At the r2SCAN level, In2IrSr (Cmcm, orthorhombic) shows a compliances at 0 K (S11) of 26.6 1/TPa, a compliances at 0 K (S22) of 18.2 1/TPa, a compliances at 0 K (S33) of 24.3 1/TPa, a compliances at 0 K (S12) of -5.26 1/TPa, a compliances at 0 K (S13) of -18.4 1/TPa and a compliances at 0 K (S23) of -1.98 1/TPa. At the r2SCAN level, GaO9P3 (Cc, monoclinic) (remark: signs depend on the cell's orientation) shows a second-harmonic coefficient (d32) of -0.58 pm/V, a second-harmonic coefficient (d33) of 0.35 pm/V, a second-harmonic coefficient (d11) of -0.21 pm/V, a second-harmonic coefficient (d13) of 0.14 pm/V, a second-harmonic coefficient (d31) of 0.12 pm/V and a second-harmonic coefficient (d12) of -0.10 pm/V. At the r2SCAN level, Al5N3O3 (Pmm2, orthorhombic) shows a mean longitudinal polar phonon of 95 meV. According to r²SCAN+U, beta-Mo8O23 (remark: without LO-TO splitting) has a highest zone-center phonon of 940 cm-1. According to r²SCAN with spin–orbit coupling, negative charge carriers (e⁻) in CuHg2InS4 (Pmn2_1, orthorhombic) (remark: The undoped crystal's own electrons and holes change the coefficient by 10 μV/K or more up to 10¹⁸ per cm³ at 300 K, up to 10¹⁹ at 600 K and up to 10¹⁹ at 900 K, and the second set's often at heavier doping and lower temperature too. Those values hang on the gap, and on giving electrons and holes the same relaxation time. r2SCAN usually makes a gap too narrow. HSE06 gives these bands a gap of 0.73 eV) has a Seebeck coefficient at 600 K (doping 1e+18 per cm³) of -83 μV/K and a Seebeck coefficient at 600 K (doping 1e+19 per cm³) of -87 μV/K. According to r²SCAN+U+rVV10, NiO8Re2 (C2/m, monoclinic) has an isochoric specific heat at 298 K of 0.357 J/(g K). At the r2SCAN level, Mg3Sn (P63/mmc) shows a nearest neighbours (Mg–Mg) of 3.12 Å and a nearest neighbours (Mg–Sn) of 3.14 Å. At the HSE06 level, F6MgPb (R-3, rhombohedral) shows an electronic permittivity of 2.21, a refractive index of 1.49, a birefringence of 0.006, a reflectance below the gap of 0.038 and an electronic polarisability of 7.53 Å³ per formula unit. According to r²SCAN+U, MnO6SbSr (P312, trigonal) has a mean phonon frequency of 346 cm-1, a Debye temperature of the mean phonon frequency of 664 K, a widest phonon gap of 53 cm-1, a zero point energy of 64.4 meV/atom and an isochoric specific heat at 298 K of 0.480 J/(g K). According to r2SCAN, MgP4Si2Zn (I-4, tetragonal) (remark: signs depend on the cell's orientation) has a piezoelectric stress coefficient (e14) of 0.09 C/m², a piezoelectric stress coefficient (e15) of 0.05 C/m², a piezoelectric stress coefficient (e31) of 0.05 C/m² and a piezoelectric stress coefficient (e36) of 0.06 C/m². At the r2SCAN level, CdF6Sn (R-3, rhombohedral) shows a calculated least direct gap of 4.89 eV and a calculated band gap with spin-orbit coupling of 4.88 eV. At the r2SCAN level, Mg6SeS5 (C2/m) (at 300 K) shows a frequency below which heat is carried (50%) of 68 cm-1 and a frequency below which heat is carried (90%) of 211 cm-1.